Calculated properties

Within r2SCAN meta-GGA, Mn2Pt5Ga in Pbam, #55 is found to have a modulus of rigidity (G) of 74 GPa and a modulus of elasticity in tension of 198 GPa.
Within r2SCAN+rVV10, Sc3RhS6 in R3, #146 is found to have a modulus of rigidity (G) of 39 GPa and a modulus of elasticity in tension of 104 GPa.
Within r2SCAN meta-GGA, ordered K0.5Na0.5Sr2Ti2TaN6 in P4/nmm, #129 is found to have a modulus of rigidity (G) of 54 GPa and a modulus of elasticity in tension of 141 GPa.
Within r2SCAN+rVV10, ordered Hg0.5Zn0.5Te in I-42d, #122 is found to have a modulus of rigidity (G) of 19 GPa and a modulus of elasticity in tension of 49 GPa.
LiCuTe in F-43m, #216 was studied in r2SCAN+rVV10, where its modulus of rigidity (G) equals 25 GPa and its modulus of elasticity in tension equals 65 GPa.
Within r2SCAN+rVV10, CsSc5Hf2S12 in C2/m, #12 is found to have a modulus of rigidity (G) of 22 GPa and a modulus of elasticity in tension of 55 GPa.
Within r2SCAN meta-GGA, Lu3YN4 in P6_3/mmc, #194 is found to have a modulus of rigidity (G) of 63 GPa and a modulus of elasticity in tension of 165 GPa.
SnIrTe in P21/c was studied in r2SCAN+rVV10, where its modulus of rigidity (G) equals 75 GPa and its modulus of elasticity in tension equals 188 GPa.
Within r2SCAN meta-GGA, La7Al4B36 in I4/mmm, #139 is found to have a modulus of rigidity (G) of 115 GPa and a modulus of elasticity in tension of 277 GPa.
BaGdCo3B3F in P4/nmm, #129 was studied in r2SCAN meta-GGA, where its modulus of rigidity (G) equals 71 GPa and its modulus of elasticity in tension equals 178 GPa.
Within r2SCAN+rVV10, wurtzite cadmium telluride in P6_3mc, #186 is found to have a modulus of rigidity (G) of 13 GPa and a modulus of elasticity in tension of 36 GPa. As measured, CdTe (F-43m) has a shear modulus of 14.2 GPa. As measured, CdTe (zincblende, F-43m) has a Young's modulus of 37 GPa.
Hf5Os8Ga5 in Cmmm, #65 was studied in r2SCAN meta-GGA, where its modulus of rigidity (G) equals 121 GPa and its modulus of elasticity in tension equals 309 GPa.